rev-vdW-DF2 predicts that HCl on the Si-terminated IrSi(011) surface (axes b < a < c) with a precoverage of 12.7 F per nm² (slab area 1.57 × 10⁻¹⁴ cm² per cell) (remark: the surface itself rearranges; the layer rearranges into a lower form than its reference; the layer has a lower arrangement that the search missed; the search may have missed a lower arrangement of the layer; may include a further rebuilding of the surface; the layer is metastable) has a length of the Cl–H bond in the adsorbed state of 1.29 Å.